DFT results

r2SCAN+rVV10 gives the clean Al(110) surface after uptake of 4.4 O atoms/nm² (0.90 nm² surface cell) (remark: a rebuilt layer, which a real surface needn't reach; from a provisional projection) a mean ICOHP of the intact back bonds to Al before the modification (surface Al bonded to 1 O of the added atoms) of -1.94 eV and a mean ICOHP of the intact back bonds to Al after the modification (surface Al bonded to 1 O of the added atoms) of -1.83 eV.
r2SCAN+rVV10 predicts that the surface of amorphous Al2O3, initially clean, with HCl adsorbed at an areal density of 14.4 nm⁻² (1.11 nm² surface cell) (remark: a rebuilt layer, which a real surface needn't reach; from a provisional projection; one patch of a glass that a learned potential made) has a mean ICOHP of the intact back bonds to Al before the modification (surface O bonded to 1 H of the added atoms) of -6.37 eV and a mean ICOHP of the intact back bonds to Al after the modification (surface O bonded to 1 H of the added atoms) of -5.39 eV.
r2SCAN+rVV10 gives initially bare NiAl(110), after adsorbing 1.1 Br per nm² (0.92 nm² cell) (remark: from a provisional projection) a mean ICOHP of the intact back bonds to Al before the modification (surface Ni bonded to 1 Br of the added atoms) of -1.56 eV and a mean ICOHP of the intact back bonds to Al after the modification (surface Ni bonded to 1 Br of the added atoms) of -1.42 eV.
r2SCAN+rVV10 gives HF-adsorbed AlN(10-10) (surface density 6.5 HF nm⁻², no preadsorbed species) (0.93 nm² surface cell) (remark: from a provisional projection) a mean ICOHP of the intact back bonds to Al before the modification (surface N bonded to 1 H of the added atoms) of -6.81 eV and a mean ICOHP of the intact back bonds to Al after the modification (surface N bonded to 1 H of the added atoms) of -5.56 eV.